Calculations on NiO2 (nickel dioxide) (space group Pnnm) with r²SCAN yield a volume of 8.5 Å³ per atom. With r2SCAN+rVV10, we obtain for HgCdZn intermetallic (space group C2/c) a volume of 20.4 Å³ per atom. With r²SCAN, we obtain for TiSn5O3 (space group P21) a volume of 24.1 Å³ per atom. With PBEsol, we obtain for Pd2AgHg intermetallic (space group I4/mmm) a volume of 16.2 Å³ per atom.